First-principles data

We ran PBEsol on HSE06 geometries on a substitutional Mn impurity at the Ga site (Mn_{Ga}) in GaN (gallium nitride) (charge +2, spin 1, about C3v symmetry, nucleus: Ga with 4 N at 1.94 to 1.96 Å, 5.53 Å from the atom with the most spin, mean of 6 alike) (remark: the isotropic part lacks core polarization) and found that its ⁶⁹Ga isotropic hyperfine coupling is 0.93 MHz and its anisotropic part (A∥ − a_iso)/2 of the ⁶⁹Ga hyperfine interaction is 0.21 MHz.